Calculated properties

MeCHO adsorbed on Si(100)-(2×1), with one Cl on each dimer atom, coverage 0.85 per nm², reacted: its O on 1 Si, 1 of its C on 1 Si, inserted into a surface bond, and in the surface 1 Si-Si bond opened
functional: RPBE-D3//r2SCAN+rVV10
remark: not checked against measurements; other products may be lower
reactive adsorption energy from the gas (negative if exothermic): -0.40 eV

AlMe3 adsorbed on amorphous SiO2 with 4.1 F per nm², coverage 0.69 per nm², reacted: split into AlC2H6 (on F and O) and CH3 (on Si), 1 Al-C bond opened
functional: r2SCAN+rVV10
remark: not checked against measurements; one small patch, and a learned potential made the glass; counts from the monomer, though the vapour can be largely dimers; the surface is metastable, as it has a lower form; other products may be lower
reactive adsorption energy from the gas (negative if exothermic): -2.20 eV